Simulation summary

We ran r2SCAN+rVV10 on LiZnAsS4 (I-4) and found that its E_f is -0.64 eV per atom.
We ran r2SCAN+rVV10 on strontium palladium oxide (SrPdO3) (P6_3cm) and found that its E_f is -1.69 eV per atom.
When lutetium protactinium zirconium oxide (LuPaZrO6) (C2/c) is calculated with DFT-HSE06, the E_f is -3.74 eV per atom.
We ran r2SCAN+D4 on rhodium titanium telluride (Rh2TiTe6) (P-31m) and found that its E_f is -0.50 eV per atom.
When cobalt telluride (CoTe) (P6_3/mmc) is calculated with DFT-r2SCAN, the E_f is -0.04 eV per atom. In experiments on it, the formation enthalpy is -37.6 kJ/mol (NiAs type, 298 K).
We ran DFT-r2SCAN on tungsten iron germanide (WFeGe) (F-43m) and found that its E_f is 0.04 eV per atom.
We ran DFT-r2SCAN on niobium sulfide (Nb2S3) (Pnma) and found that its E_f is -1.27 eV per atom.
When ZnAlPSe (Pmn2_1) is calculated with r2SCAN+rVV10, the E_f is -0.77 eV per atom.
We ran DFT-r2SCAN on Sc3SiSb (P4/nmm) and found that its E_f is -0.81 eV per atom.
When Zr4SnB2N2 (P6_3mc) is calculated with DFT-PBEsol, the E_f is -1.35 eV per atom.
When lithium titanium nitride (Li3Ti8N12) (Cmmm) is calculated with DFT-r2SCAN, the E_f is -1.53 eV per atom.
We ran DFT-r2SCAN on ruthenium silicide (Ru3Si) (Pnma) and found that its E_f is -0.16 eV per atom.